First-principles data

Li₂ThBr₆ (P3̄1m); SCAN (remark: doubtful); hole eff. mass (directional harmonic avg.) 1.346 m_e
Ge5Si (P21); r2SCAN; hole eff. mass (directional harmonic avg.) 0.292 m_e; modulus of rigidity (Hill average) 57.58 GPa; aggregate Young's modulus Y (VRH) 134.2 GPa; VRH Poisson's ratio 0.165; Vickers hardness (empirical model) 8.694 GPa
AlNbO₄ (I4₁md); r2SCAN; hole eff. mass (directional harmonic avg.) 1.741 m_e
ScZn₂SbS₅O (P1); SCAN+rVV10 (remark: doubtful); hole eff. mass (directional harmonic avg.) 1.083 m_e
Ba₂MgCl₆ (P6̄2m); LDA; hole eff. mass (directional harmonic avg.) 1.259 m_e
MgZnSe₂ (R3̄m); AM05 (remark: doubtful: the gap is so narrow that the bands may be inverted); hole eff. mass (directional harmonic avg.) 0.535 m_e
CaMgSbH (P4/nmm); r2SCAN; hole eff. mass (directional harmonic avg.) 0.459 m_e
Cd₅Be₃Se₄Te₄ (R3m); r2SCAN; hole eff. mass (directional harmonic avg.) 0.374 m_e